DFT-PBEsol run on Cs4RbI3Br2 (P4/mmm) (remark: without LO-TO splitting) finished: highest zone-center phonon = 103 cm-1
DFT-PBE run on Sn6SiO8 (P6_3mc), +0.5% uniaxial strain along [0001] finished: energy relative to the unstrained cell = 0.028 meV/atom, uniaxial stress, positive in tension = 0.297 GPa
SevenNet-0 (machine-learned potential) run on AlIn5N3As3 (Cm), +2.25% uniaxial strain along [010], other dimensions held finished: energy relative to the unstrained cell = 2.598 meV/atom, uniaxial stress, positive in tension = 1.744 GPa
AM05 run on ordered Zr0.25Ti0.75O2 (P2), at 5 GPa finished: calculated band gap = 2.83 eV